| formula | space group | case | functional | remark | result |
|---|---|---|---|---|---|
| dried a-SiO2 with strained, exposed Si sites and 1.4 free OH/nm² | - | HfCl4 adsorbed on a full inhibitor layer of aniline (bound by aniline → C6H6N* + H*; 1.4 per nm²), cell footprint 1.45 nm² | r2SCAN+rVV10 | one patch of a glass that a learned potential made; the slab has a lower form | shortest distance from the molecule's Cl to an inhibitor's H 2.52 Å; minimum interatomic distance between Hf of the adsorbed molecule and O of the substrate surface 2.30 Å; height of the precursor Hf atom above the topmost heavy atom of the undisturbed layer -0.9 Å; net charge of the adsorbed molecule by Bader charge analysis -0.06 e |
| clean TiN(100) surface | - | reaction Ru(PhEt)(Et-chd) → Ru(PhEt)* + Et-chd* (Ru(PhEt)(Et-chd) = (1-ethyl-1,4-cyclohexadiene)(ethylbenzene)ruthenium) at a full inhibitor layer of trimethoxy(propyl)silane (bound by Si(nPr)(OMe)3 → SiC5H13O2* + CH3O*; 1.7 per nm²), less one molecule per cell,, 1.78 nm² surface unit cell, gas-phase pressure of 10 Pa | transition-state theory on r2SCAN+rVV10 | not checked against measurements; a by-product's leaving isn't counted; from a constrained structure, not a true saddle; the top may be a constrained point on the way into the layer; with estimated vibrations | lg(r_net / s⁻¹) per site, competing pathways excluded, T = 150 °C -1.2; lg(r_net / s⁻¹) per site, competing pathways excluded, T = 250 °C -0.9; lg(r_net / s⁻¹) per site, competing pathways excluded, T = 350 °C -0.7 |
| otherwise Cl-passivated Ge(001)-2×1 surface | - | reaction SiHCl3(g) → SiHCl2* + Cl* (dissociative adsorption) at the two atoms of one dimer (bare Ge and bare Ge), cell cross-section 2.56 nm² parallel to the surface | r2SCAN+rVV10 | not checked against measurements | pre-reaction adsorption energy, negative when bound -0.68 eV; overall reaction energy, from the separated reactants to the product -1.34 eV |
| ruthenium monoaluminide | Pm-3m | step running parallel to [011] on Al-terminated (100) terraces, unreconstructed, one layer high, from the vicinal (2 -1 1) surface with terraces 4.2 Å wide, third lowest-energy edge termination in PBEsol at midway chemical potentials, whose least coordinated atom is Ru with 8 neighbours, with 1 fewer Al atom per period than the crystal and its terraces would have, for the Al atom with 12 neighbours within 3.09 Å | GGA-PBEsol | - | displacement Δz from the ideal bulk site along the outward normal of the vicinal surface 0.01 Å; average bond length change relative to bulk -0.5 % |
| (10-10) face of beta-Si3N4 bearing 4.5 NH2 and 4.5 NH species per square nanometre | - | Hf atom (in C6H18HfN3; bonded to 3 N, and to 2 N of the surface) of the adsorbed product of the step N-H* + Hf(NMe2)4 → N-Hf(NMe2)3* + HNMe2, coverage = 0.76/nm2 | r2SCAN on r2SCAN+rVV10 geometries | the product may have lower forms | initial-state Bader charge of Hf (no core hole) 2.40 e; Bader charge of Hf with the core hole (hole charge included) 2.41 e; change in adsorbate Bader electron population from the ground state to the core-hole state (overestimates electron transfer) 0.29 |
| hcp Ru(0001) / B20 RhSi(001) junction | - | stacking from bottom to top, 14:4 coincidence cell, strain ≤ 0.5%, close-packed rows rotated by 9° from one crystal to the next | r²SCAN | this method missed its lab check; an idealized interface | W_ad (RhSi on Ru) 3.52 J/m² |
| monoclinic HfO2 | P21/c | interstitial Fe, charge +1, spin 3/2, about Ci symmetry, nucleus: Hf with 7 O at 2.08 to 2.26 Å and 1 Fe at 2.48 Å, 2.48 Å from the atom with the most spin, mean of 2 alike | DD-PBE0 on HSE06 geometries | - | integrated spin magnetization in the atom's Voronoi volume -0.048 electrons |
| *SiHBr2 → *SiBr2 + *H on t-WSi2(112) (tetragonal phase, Si-terminated) | - | - | rev-vdW-DF2 | this method missed its lab check | activation barrier relative to the adsorbed reactant 0.50 eV |
| amorphous In-Zn oxide (In:Zn = 1:3) | - | O atom (neighbours Zn at 1.99 Å (which has 4 O), Zn at 2.01 Å (4 O), Zn at 2.03 Å (3 O), Zn at 2.04 Å (4 O); 3.33 Å from the defect) at an O vacancy holding two H (charge 0; as two H on metals; the missing O was bonded to 2 In and 2 Zn; nearest metals Zn at 1.9 Å, Zn at 2.3 Å, In at 2.4 Å, In at 2.6 Å and Zn at 2.7 Å) | HSE06 ΔSCF on r2SCAN geometries | not checked against measurements; a learned potential made the glass; includes a lasting rearrangement of the glass | O 1s binding energy relative to the average for oxygen in the defect-free film 0.07 eV |
| CoCp(CO)2 adsorbed on Co/Si-terminated CoSi2(110) | - | - | detailed balance with unit sticking on r2SCAN+rVV10//rev-vdW-DF2 | the same calculation in rev-vdW-DF2 missed its lab check on binding energies | base-10 logarithm of the desorption rate constant in s⁻¹ at 200 °C -3.9; base-10 logarithm of the desorption rate constant in s⁻¹ at 300 °C -0.1; base-10 logarithm of the desorption rate constant in s⁻¹ at 400 °C 2.6 |
| surface decomposition of CH3CH2CH3* to CH3CHCH3* + H* on the Al termination of Al3Ti(110) | - | - | RPBE//rev-vdW-DF2 | not checked against measurements | reaction energy at infinite separation of the adsorbed species 0.88 eV |
| am-InGaZnO4 | - | Zn atom (bonded to 4 O; 3.18 Å from the defect) at an O vacancy (charge 0; the missing O was bonded to 1 In, 1 Ga and 2 Zn; nearest metals Ga at 1.8 Å, In at 2.3 Å, Zn at 2.5 Å, Zn at 2.5 Å and Zn at 3.2 Å) | LAK on r2SCAN geometries | such values missed their lab check; a learned potential made the glass | ⁶⁷Zn quadrupole coupling constant (C_Q) 15.7 MHz |
| the gas-phase dissociative electron attachment e⁻ + Hf(NCO)4 → Hf(NCO)3 + NCO⁻ | - | - | r2SCAN-D4//ωB97X-D3(BJ) | not checked against measurements | reaction threshold energy from thermochemistry at 0 K 2.10 eV |
| the reaction CuCl* + BH2* → Cu* + BH2Cl* on Cu(111) | - | - | RPBE//rev-vdW-DF2 | this method puts whole depositions too far uphill | reaction energy at infinite separation of the adsorbed species -0.03 eV |
| Mo(110), with half a layer of O in threefold hollows (2×1) | - | S atom (bonded to H and C, and to Mo of the surface) of intact adsorbed PhSH, coverage 0.89 per nm² | RPBE ΔSCF on r2SCAN+rVV10 geometries | not checked against measurements | core-level S 2p3/2 binding-energy shift (relative to S bonded to H and C in gaseous PhSH, after adding the adsorbate-free surface's work function) -0.55 eV |
| wolfram | Im-3m | freestanding [111]-oriented nanowire, 0.86 nm in diameter,, periodic cell of 10 atoms, current parallel to the wire, at 300 K | RPBE on rescaled r2SCAN geometries | not checked against measurements | ballistic conductance 10.7 G₀; ballistic conductance per unit cross-sectional area 1.41 ×10¹⁵ S/m²; area-normalized ballistic conductance relative to bulk 1.63; conductivity normalised by its bulk value at the same constant τ 0.906 |
| scandium trialuminide | Pm-3m | isolated 0.61 nm thick (100) slab, 3 atomic planes, Al termination on each side, ordered N adsorption on the top surface at 6 atoms nm⁻² | PBEsol on rescaled r2SCAN geometries | - | Fermi-level DOS normalized per conductor atom 0.396 states/(eV atom) |
| clean Si(001)-(2×1) under +1.5% biaxial strain | - | reaction Ge2H6(g) → GeH3* + GeH3* (dissociative adsorption; the two halves go to facing atoms of two dimer rows) at whichever two nearby dimer atoms give the lowest path (bare Si and bare Si), cell cross-section 2.44 nm² parallel to the surface | rev-vdW-DF2//r2SCAN+rVV10 | not checked against measurements | pre-reaction adsorption energy, negative when bound -0.49 eV; ΔE_rxn from the separated reactants to the product, at the most favourable site found -2.40 eV |
| dissociation of adsorbed Ru(cyclo[C(CHCH3)CHCHCHCHCH])(CH2CHCHCH2) into Ru(CH2CHCHCH2)* and cyclo[C(CHCH3)CHCHCHCHCH]* on Ru(10-11) | - | - | r2SCAN+rVV10//rev-vdW-DF2 | the same calculation in rev-vdW-DF2 missed its lab check; a bond is so stretched that an adsorbate may be little more than its pieces; no saddle, and the path may rise further | peak energy of the proposed reaction pathway with respect to the adsorbed reactant 0.11 eV |
| the reactant complex of the gas-phase protolysis Cu(acac)2 + CH3OH → Cu(CH3O)(acac) + Hacac | - | doublet; Hacac: acetylacetone (enol), acac: acetylacetonate | PBE0-D3(BJ)//ωB97X-D3(BJ) | not checked against measurements | H_rel (298 K, separated reactants as zero) -26.7 kJ mol⁻¹ |
| clean (110) surface of GaP | - | reaction Ga(CH3)3(g) → Ga(CH3)2* + CH3* (dissociative adsorption; Ga(CH3)2 goes to the P atom and CH3 to the Ga atom) at two bonded surface atoms (bare Ga and bare P), calculated in a cell of 1.25 square nanometers | r2SCAN+rVV10 | this method missed its lab check on barriers; no saddle was found; the barrier from the intact adsorbed state is unknown | activation barrier (from the start of the path) 0.00 eV |
| 2H-MoS2 (P63/mmc) substitutionally doped with vanadium to 7.7×10²⁰ cm⁻³ (4.17% of the molybdenum sites) | - | periodically doped bulk layered solid, neutral dopants, cell held at the pristine r2SCAN+rVV10 size and shape, no spin-orbit interaction | HSE06 on r2SCAN+rVV10 geometries | not checked against measurements | ε_v − ε_F for the undoped host with a jellium background at matched hole concentration 0.426 eV |
| reaction N2* → 2 N* on Si-terminated NiSi2(111) | - | - | r2SCAN+rVV10//rev-vdW-DF2 | the same calculation in rev-vdW-DF2 missed its lab check; the surface itself rearranges; a much lower path may exist | activation barrier relative to the adsorbed reactant 3.17 eV; transition-state energy relative to the gas-phase reactant 3.08 eV |
| neutral C atom interacting with a neutral Ni atom in vacuum | - | lowest electronic state found, relative to the separated-atom limit | scalar-relativistic Hartree-Fock | not checked against measurements | interaction potential at an internuclear distance of 0.8 Å 54.35 eV; interaction potential at an internuclear distance of 0.9 Å 32.06 eV; interaction potential at an internuclear distance of 1 Å 19.78 eV; interaction potential at an internuclear distance of 1.1 Å 12.72 eV; interaction potential at an internuclear distance of 1.2 Å 8.561 eV; interaction potential at an internuclear distance of 1.3 Å 5.620 eV |